Crystal; Symmetry; System; Method; Remark; Result; measured
La3Co2Ge2; Immm; -; r²SCAN + SOC; -; "magnetic anisotropy constant 0.66 MJ/m³; magnetic anisotropy energy 0.34 meV per magnetic atom"; -
Co2PtSi2; P4/mbm, No. 127; -; r2SCAN; -; "field gradient Vzz (Pt) -13.0 ×10²¹ V/m²; field gradient's asymmetry (Pt) 0.00"; -
MgHf2O5; Cmcm, No. 63; Hf-site Nb; r²SCAN with HSE06 band edges; -; "zero phonon line (hole capture at charge 0) 4.31 eV; relaxation energy (hole capture at charge 0) 1.10 eV; mean phonon energy (hole capture at charge 0) 78 meV; lower bound on the Huang Rhys factor (hole capture at charge 0) 14.2; classical barrier to nonradiative capture (hole capture at charge 0) 2.35 eV; emission peak if radiative (hole capture at charge 0) 3.21 eV"; -
Ir2PtB2; I4/mmm; -; r2SCAN; -; "field gradient Vzz (Ir) 3.35 ×10²¹ V/m²; field gradient's asymmetry (Ir) 0.00; quadrupole coupling size (Ir) 66.1 MHz; highest NQR line (Ir) 33.0 MHz; field gradient Vzz (Pt) 3.23 ×10²¹ V/m²; field gradient's asymmetry (Pt) 0.00"; -
CuNpBr6; C2, No. 5; -; r²SCAN+U+rVV10; -; "other spins edge below the valence band top 0.40 eV; other spins edge above the conduction band bottom 1.90 eV"; -
CaIrAl; Pbcm, No. 57; -; r2SCAN; -; "field gradient Vzz (Ir) 16.6 ×10²¹ V/m²; field gradient's asymmetry (Ir) 0.40"; -
Na4Fe2O5; P21/c, No. 14; -; r²SCAN + SOC; -; magnetic anisotropy constant 0.069 MJ/m³; -
CaGa2O4; Pna21, No. 33; O-site Cl, Wyckoff site 4a, (x, y, z) = (0.09, 0.13, 0.52), atomic chemical potentials minimizing the defect formation energy; r²SCAN with HSE06 band edges; -; formation energy with Fermi level in mid gap 0.35 eV; -
AgCuAl2O4; P-6m2, No. 187; Al-site Si, at the allowed chemical potentials that minimize its formation energy; r²SCAN with HSE06 band edges; further charges may be stable; formation energy with Fermi level at valence band top (charge +1) 0.52 eV; -
V6PtAl5; Immm, No. 71; -; r2SCAN; -; "field gradient Vzz (Pt) -21.5 ×10²¹ V/m²; field gradient's asymmetry (Pt) 0.34"; -
ZnS; P3m1, No. 156; free holes; HSE06 + SOC; -; "Seebeck coefficient at 300 K (doping 1e+18 per cm³) 542 μV/K; Seebeck coefficient at 300 K (doping 1e+19 per cm³) 347 μV/K; Seebeck coefficient at 300 K (doping 1e+20 per cm³) 176 μV/K; Seebeck coefficient at 300 K (doping 1e+21 per cm³) 61 μV/K"; -
PdF3; P321, No. 150; -; r2SCAN; -; "Curie Weiss temperature -20 K; spin wave stiffness 1260 meV Å²; exchange stiffness 2.9 pJ/m"; PdF3 (LiSbF6 type, R-3): Curie-Weiss temperature = 13 K
CaZn3O4; Cm, No. 8; Zn interstitial, at the allowed chemical potentials that minimize its formation energy; r²SCAN with HSE06 band edges; further charges may be stable; formation energy with Fermi level at valence band top (charge +1) -0.78 eV; -
ScNi2IrB; P4/mmm, No. 123; -; r2SCAN; -; "field gradient Vzz (Ir) -24.3 ×10²¹ V/m²; field gradient's asymmetry (Ir) 0.00; quadrupole coupling size (Ir) 479 MHz; highest NQR line (Ir) 239 MHz"; -
CaReBr6; R-3, No. 148; -; r²SCAN + SOC; -; "orbital moments (spins along [0.06 −0.24 1], Re) -0.065 μB; orbital moments (spins along [0.06 −0.24 1], Br) 0.011 μB; orbital moments (spins along [1 0.18 −0.02], Re) -0.061 μB; orbital moments (spins along [1 0.18 −0.02], Br) 0.012 μB"; -
Sr2AuP; P21/m, No. 11; electrons as charge carriers; HSE06 + SOC; -; highest power factor over relaxation time (with a coefficient of at least 100 microvolt per K, 300 K) 7.9 ×10¹⁰ W/(m K² s); -
SrAgAu2Ge; Imm2, No. 44; -; r2SCAN; -; "field gradient's asymmetry (Sr) 0.02; field gradient's asymmetry (Ag) 0.69"; -
AlVO4; I-4, No. 82; vanadium-site Mo; r²SCAN with HSE06 band edges; further charges may be stable; "transition level above valence band (+1/0) 3.74 eV; transition level below conduction band (+1/0) 1.28 eV"; -
AuAl2(111)/ML ZrSe2 contact; -; -; r²SCAN+rVV10; -; change of vacuum level on adding the sheet 0.704 eV; -
Ag(001) bonded to quartz-structured SiO2(0001); -; -; r²SCAN+rVV10; -; spacing 2.98 Å; -
Lu3W gate on a-SiO2; -; -; r2SCAN; "a learned potential made the glass; the effective work function missed its lab check"; unrelaxed work of separation 2.784 J/m²; -
ScTiCo2; P4/mmm, No. 123; -; r²SCAN + SOC; -; "magnetic anisotropy constant 0.0030 MJ/m³; magnetic anisotropy energy 0.0005 meV per magnetic atom"; -
rocksalt SrSe; Fm-3m, No. 225; Se-site N, at the allowed chemical potentials that minimize its formation energy; r²SCAN+rVV10 with HSE06 band edges; -; formation energy with Fermi level at valence band top (charge +3) 1.14 eV; -
skutterudite IrP3; Im-3, No. 204; -; r2SCAN; -; "field gradient Vzz (Ir) -4.35 ×10²¹ V/m²; field gradient's asymmetry (Ir) 0.00; quadrupole coupling size (Ir) 85.7 MHz; highest NQR line (Ir) 42.9 MHz"; -
3C-SiC; F-43m; P on C's site; r²SCAN with HSE06 band edges; further charges may be stable; transition level above valence band (+1/0) 2.19 eV; SiC (4H, P63mc): defect level below the conduction band = 54 meV, or 0.054 eV (for P, donor, shallower of two levels)
BaPt3Al5; Cmcm; -; r2SCAN; -; field gradient's asymmetry (Ba) 0.46; -
Ni4TiS4; I-42m; -; r²SCAN + SOC; -; "magnetic anisotropy constant 0.31 MJ/m³; magnetic anisotropy energy 0.067 meV per magnetic atom"; -
CoSb3 skutterudite; -; absolute temperature 600 K; r2SCAN; -; "median free path (heat carriers) 97 nm; median speed (heat carriers) 2.5 km/s; median lifetime (heat carriers) 32 ps"; -
La2NiAu; P21/m, No. 11; -; r2SCAN; -; "field gradient Vzz (Au) 24.4 ×10²¹ V/m²; field gradient's asymmetry (Au) 0.46"; -
Ba2FeRhO6; Fm-3m, No. 225; -; HSE06; -; calculated band gap 0.3 eV; -
CdO; P3m1, No. 156; -; HSE06 + SOC; -; "undoped Seebeck coefficient (600 K) -746 μV/K; undoped Seebeck coefficient (900 K) -494 μV/K"; -
C4H4Li2O6; C2221; -; r²SCAN+rVV10; -; "rms displacement at 298 K (C, a) 0.104 Å; rms displacement at 298 K (C, b) 0.119 Å; rms displacement at 298 K (C, c) 0.113 Å; rms displacement at 298 K (O, a) 0.115 Å; rms displacement at 298 K (O, b) 0.141 Å; rms displacement at 298 K (O, c) 0.146 Å"; -